Crystal	Space group	Case	experiment	Method	Remark	CBM effective mass [m_0]
ordered ZnS0.2Se0.8	R3m, rhombohedral	-0.5% (0001) biaxial strain	-	WC	-	0.11
Pb2Zn2SeSTe2	P3m1	-	-	revPBE	-	0.34
MoSTe	-	sheet, -1% uniaxial strain along a shortest lattice vector	-	LDA (VWN)	doubtful	0.69
TiSiO4	F-43m, cubic	at a pressure of 4 GPa	-	DFT-PBEsol	-	3.37
wurtzite CdS	P6_3mc, hexagonal	lattice fixed to that of HgS	unstrained CdS (wurtzite, P63mc): electron mass = 0.21 m_e (300 K)	DFT-PBEsol	-	0.11
Sn2Ge2SeTe3	Cm, monoclinic	uniaxial strain ε = +0.75% along [001]	-	DFT-r2SCAN	doubtful	0.19
Ag3NbO4	C2/c, monoclinic	-	-	DFT-PBE	-	3.18
ordered Sc0.5In0.5N	P4/mmm, tetragonal	-	-	DFT-PBE	-	0.09
LaP3O9	C222_1, orthorhombic	-	-	DFT-PBEsol	doubtful	6.67
Y2O2Te	I4/mmm, tetragonal	-	-	DFT-PBE	-	1.95
Al3P2As	Pmm2	+3.6% shear strain between [001] and [100]	-	DFT (LDA)	-	0.30
ordered Sn0.5Si0.5O2	I-4m2, tetragonal	-	-	DFT-PBEsol	-	0.31
GeSiS2Se2	P1, triclinic	P1 ordering, 58% unlike pairs	-	mBJ	-	0.95
YCrO3	Pnma	-1% biaxial strain in the (100) plane	-	DFT-r2SCAN	not the ground state; doubtful	1.60
Y6InGaN8	C2/m, monoclinic	-	-	DFT (LDA)	doubtful	0.32
Li2TaNbO6	P4/m, tetragonal	at a pressure of 1.5 GPa	-	DFT-PBE	-	0.46
NaBaZrBiO6	F-43m, cubic	+1% (001) biaxial strain	-	GLLB-SC	doubtful	0.40
Sc2SeTe2	-	sheet, +2.4% uniaxial strain in its plane, at right angles to a shortest lattice vector, other dimensions held	-	DFT-PBE	doubtful	0.58
WMoS2Se2	Cm, monoclinic	(100) plane strained biaxially by +1.5%, remaining dimensions unchanged	-	r²SCAN+rVV10	doubtful	0.60
HfO2	Pca21	+3% shear strain between [100] and [010]	-	DFT-PBE	-	1.89
Mg4GeSiO8	I-4, tetragonal	-	-	DFT-r2SCAN	-	0.39
AlScO3	P3m1	-	-	DFT-PBE	-	0.45
Ga2AlP3	P3m1, trigonal	-	-	DFT-r2SCAN	-	0.39
ordered Rb0.5Li0.5F	C2/c, monoclinic	uniaxial strain ε = +1% along [100]	-	DFT-PBE	-	0.54